Computed values

At the DFT (r2SCAN) level, a crystalline W gate on amorphous Al2O3, with 4.5 interfacial O atoms per nm² (remark: a learned potential made the glass) shows a vacuum work function of the electrode cleaved from the insulator of 5.546 eV and a work per unit area to separate the interface without relaxation of 3.298 J/m^2.
At the DFT (r2SCAN) level, a crystalline Zr3YC4 gate on amorphous ZrO2, with 2 interfacial O atoms per nm² (remark: a learned potential made the glass) shows a vacuum work function of the electrode cleaved from the insulator of 4.325 eV and a work per unit area to separate the interface without relaxation of 3.990 J/m^2.
According to DFT (r2SCAN), a crystalline TiWC2 gate on amorphous HfO2, with 2 interfacial O atoms per nm² (remark: a learned potential made the glass) has a vacuum work function of the electrode cleaved from the insulator of 5.148 eV and a work per unit area to separate the interface without relaxation of 3.314 J/m^2.
According to DFT (r2SCAN), a largely disordered Ni3Hf gate on amorphous HfO2, with 7 interfacial O atoms per nm² (remark: a learned potential made the glass) has a vacuum work function of the electrode cleaved from the insulator of 4.545 eV.
At the DFT (r2SCAN) level, a largely disordered Ni3Zr gate on amorphous ZrO2, with 7 interfacial O atoms per nm² (remark: a learned potential made the glass) shows a vacuum work function of the electrode cleaved from the insulator of 4.184 eV.
According to DFT (r2SCAN), a largely disordered Au3Cr gate on amorphous ZrO2, with 2 interfacial O atoms per nm² (remark: a learned potential made the glass) has a vacuum work function of the electrode cleaved from the insulator of 5.392 eV and a work per unit area to separate the interface without relaxation of 2.695 J/m^2.
At the DFT (r2SCAN) level, a Pb3Bi gate on amorphous ZrO2 (remark: a learned potential made the glass) shows a vacuum work function of the electrode cleaved from the insulator of 3.848 eV and a work per unit area to separate the interface without relaxation of 0.247 J/m^2.
According to DFT (r2SCAN), crystalline Ni on amorphous Al2O3 with 2 O/nm² between them (remark: a learned potential made the glass) has a vacuum work function of the electrode cleaved from the insulator of 5.495 eV and a work per unit area to separate the interface without relaxation of 1.974 J/m^2.
At the DFT (r2SCAN) level, crystalline Mo3Pb on amorphous HfO2 with 2 O/nm² between them (remark: a learned potential made the glass) shows a vacuum work function of the electrode cleaved from the insulator of 4.469 eV and a work per unit area to separate the interface without relaxation of 1.941 J/m^2.
According to DFT (r2SCAN), a Ta3Ni gate on amorphous Al2O3 (remark: a learned potential made the glass) has a vacuum work function of the electrode cleaved from the insulator of 4.107 eV and a work per unit area to separate the interface without relaxation of 2.808 J/m^2.
According to DFT (r2SCAN), a crystalline Mo3TaN4 gate on amorphous Al2O3, with 4.5 interfacial O atoms per nm² (remark: a learned potential made the glass) has a vacuum work function of the electrode cleaved from the insulator of 5.689 eV.
According to DFT (r2SCAN), a FeNi gate on amorphous ZrO2 (remark: a learned potential made the glass) has a vacuum work function of the electrode cleaved from the insulator of 4.300 eV and a work per unit area to separate the interface without relaxation of 1.936 J/m^2.
At the DFT (r2SCAN) level, a largely disordered CdNi gate on amorphous HfSiO4, with 7 interfacial O atoms per nm² (remark: a learned potential made the glass) shows a vacuum work function of the electrode cleaved from the insulator of 4.471 eV.
According to DFT (r2SCAN), a crystalline Nb gate on amorphous ZrO2, with 4.5 interfacial O atoms per nm² (remark: a learned potential made the glass) has a vacuum work function of the electrode cleaved from the insulator of 4.832 eV and a work per unit area to separate the interface without relaxation of 3.218 J/m^2.
At the DFT (r2SCAN) level, crystalline Mo3NbN4 on amorphous ZrO2 with 7 O/nm² between them (remark: a learned potential made the glass) shows a vacuum work function of the electrode cleaved from the insulator of 6.509 eV.
According to DFT (r2SCAN), a Mo3Si gate on amorphous ZrO2 (remark: a learned potential made the glass) has a vacuum work function of the electrode cleaved from the insulator of 4.053 eV and a work per unit area to separate the interface without relaxation of 2.452 J/m^2.
According to DFT (r2SCAN), a NiSc gate on amorphous HfSiO4 (remark: a learned potential made the glass) has a vacuum work function of the electrode cleaved from the insulator of 2.979 eV and a work per unit area to separate the interface without relaxation of 2.364 J/m^2.
According to DFT (r2SCAN), a Pt3Cu gate on amorphous HfO2 (remark: a learned potential made the glass) has a vacuum work function of the electrode cleaved from the insulator of 4.978 eV and a work per unit area to separate the interface without relaxation of 1.698 J/m^2.
At the DFT (r2SCAN) level, a Zn3Al gate on amorphous HfO2 (remark: a learned potential made the glass) shows a vacuum work function of the electrode cleaved from the insulator of 4.196 eV and a work per unit area to separate the interface without relaxation of 1.312 J/m^2.
According to DFT (r2SCAN), a Cd gate on amorphous Al2O3 (remark: a learned potential made the glass) has a vacuum work function of the electrode cleaved from the insulator of 3.885 eV and a work per unit area to separate the interface without relaxation of 0.479 J/m^2.
At the DFT (r2SCAN) level, a Ru3W gate on amorphous HfO2 (remark: a learned potential made the glass) shows a vacuum work function of the electrode cleaved from the insulator of 4.436 eV and a work per unit area to separate the interface without relaxation of 2.165 J/m^2.
At the DFT (r2SCAN) level, largely disordered Ni3Zr on amorphous Al2O3 (remark: a learned potential made the glass) shows a vacuum work function of the electrode cleaved from the insulator of 3.473 eV and a work per unit area to separate the interface without relaxation of 3.282 J/m^2.
At the DFT (r2SCAN) level, an AlRu gate on amorphous Al2O3 (remark: a learned potential made the glass) shows a vacuum work function of the electrode cleaved from the insulator of 4.150 eV and a work per unit area to separate the interface without relaxation of 1.891 J/m^2.
At the DFT (r2SCAN) level, crystalline TaZrC2 on amorphous HfO2 with 2 O/nm² between them (remark: a learned potential made the glass) shows a vacuum work function of the electrode cleaved from the insulator of 5.316 eV and a work per unit area to separate the interface without relaxation of 3.125 J/m^2.
At the DFT (r2SCAN) level, a CoRu gate on amorphous ZrO2 (remark: a learned potential made the glass) shows a vacuum work function of the electrode cleaved from the insulator of 4.467 eV and a work per unit area to separate the interface without relaxation of 2.009 J/m^2.
According to DFT (r2SCAN), a Pt3Lu gate on amorphous HfO2 (remark: a learned potential made the glass) has a vacuum work function of the electrode cleaved from the insulator of 3.853 eV and a work per unit area to separate the interface without relaxation of 2.335 J/m^2.
According to DFT (r2SCAN), a crystalline ScTaN2 gate on amorphous Al2O3, with 4.5 interfacial O atoms per nm² (remark: a learned potential made the glass) has a vacuum work function of the electrode cleaved from the insulator of 5.261 eV.
According to DFT (r2SCAN), a crystalline Zr3HfN4 gate on amorphous HfO2, with 4.5 interfacial O atoms per nm² (remark: a learned potential made the glass) has a vacuum work function of the electrode cleaved from the insulator of 5.137 eV.
At the DFT (r2SCAN) level, a crystalline Hf gate on amorphous HfO2, with 2 interfacial O atoms per nm² (remark: a learned potential made the glass) shows a vacuum work function of the electrode cleaved from the insulator of 4.194 eV and a work per unit area to separate the interface without relaxation of 3.896 J/m^2.
According to DFT (r2SCAN), a crystalline Ti3Au gate on amorphous HfO2 (remark: a learned potential made the glass) has a vacuum work function of the electrode cleaved from the insulator of 3.707 eV and a work per unit area to separate the interface without relaxation of 4.089 J/m^2.
According to DFT (r2SCAN), a largely disordered Zn3Au gate on amorphous Al2O3, with 4.5 interfacial O atoms per nm² (remark: a learned potential made the glass) has a vacuum work function of the electrode cleaved from the insulator of 5.178 eV.
At the DFT (r2SCAN) level, a Bi3Tc gate on amorphous Al2O3 (remark: a learned potential made the glass) shows a vacuum work function of the electrode cleaved from the insulator of 4.043 eV and a work per unit area to separate the interface without relaxation of 0.143 J/m^2.